Calculated properties

crystal; system; method; remark; result
model 4 of a 4H-SiC slab with SiO2-covered polar surfaces; "C atom (bonded to 1 H at 1.11 Å and 3 Si at 1.82 to 1.86 Å; bonded to the added H; 1.4 Å into the 4H-SiC from the interface at the Si face (0001) of 4H-SiC) at a regular C-C bond with added H (charge 0; spin moment 1 μB; 1.0 Å into the 4H-SiC from the interface at the Si face (0001) of 4H-SiC) in a stack"; HSE06 ΔSCF; "atoms' shifts narrowly missed their lab check; one small model of the interface; the mean of any spin-split line; the passivant doesn't stay bonded at the defect; the named bond stays whole, and another breaks"; C 1s core-level shift relative to the mean binding energy inside defect-free 4H-SiC -0.38 eV
(0001)-oriented α-Al2O3 with a hydroxylated surface, 15.3 bridge-bonded OH per nm²; reaction O-H* + AlEt3 → O-AlEt2* + C2H6 (first ligand exchange), surface cell area 1.37 nm²; HSE06-D3(BJ)//r²SCAN+rVV10; not checked against measurements; "adsorption energy prior to reaction, negative for binding -1.90 eV; energy of reaction between isolated reactants and isolated products -2.47 eV; ΔE_rxn from the separated reactants to the separated products, at the most favourable site found -2.88 eV; ΔE_rxn from the separated reactants to the adsorbed products, prior to desorption -2.79 eV; desorption energy of the gaseous product 0.32 eV"